## Nb7Mo5 [Cmmm], W_Mo (next to 4 Mo and 4 Nb), substitution level 1/10
BEEF-vdW results
density of states within about 0.4 eV of the Fermi level: 0.860 states/eV per atom

## K2BaTa3O9 [P-3m1], W_Ta (site 2 of 2), substitution level 1/6
PBEsol results
density of states within about 0.4 eV of the Fermi level: 0.163 states/eV per atom

## Ba3YHf2O9 [P-3m1]
HSE06 results
remark: doubtful: a missing or small moment may come from starting with too little spin, or none
density of states within about 0.4 eV of the Fermi level: 0.519 states/eV per atom

## TiSi2 [P2_1/m]
WC results
density of states within about 0.4 eV of the Fermi level: 0.291 states/eV per atom

## rock-salt InSe [Fm-3m], vanadium substitutional on In, V doping level: 25%
HSE06 results
density of states within about 0.4 eV of the Fermi level: 0.323 states/eV per atom
spin polarisation near the Fermi level: -1.19 %
net spin moment of the cell: 2.951 μB
largest spin moment on one atom: 2.809 μB

## Pt5S2Se3Te5 [P3m1], Bi_Te (site 4 of 5), substitution level 1/15
optB88-vdW results
density of states within about 0.4 eV of the Fermi level: 0.333 states/eV per atom

## quadruple perovskite CaPd3V4O12, Ta_V, substitution level 1/8
PBEsol results
density of states within about 0.4 eV of the Fermi level: 0.427 states/eV per atom
spin polarisation near the Fermi level: 54.42 %
net spin moment of the cell: 7.939 μB
largest spin moment on one atom: 0.934 μB

## orthorhombic Cu2GeSe3 [Imm2], Br substituting for Se (next to 2 Cu and 2 Ge), 1 in 15
HISS results
remark: doubtful: a missing or small moment may come from starting with too little spin, or none
density of states within about 0.4 eV of the Fermi level: 0.143 states/eV per atom

## VAl12 [Im-3], neutral Al_i, periodic cell with 52 atoms
AM05 results
density of states within about 0.4 eV of the Fermi level: 0.481 states/eV per atom

## BaIrPtGa2 [P4/nmm]
LDA results
density of states within about 0.4 eV of the Fermi level: 0.451 states/eV per atom

## La2PtAl3 [R-3m], neutral Vac_Pt, periodic cell with 24 atoms
PBEsol results
density of states within about 0.4 eV of the Fermi level: 0.597 states/eV per atom

## Rb3As2 [C2/c], Ba_Rb (10-fold site), substitution level 1/18
r2SCAN+SOC results
density of states within about 0.4 eV of the Fermi level: 0.779 states/eV per atom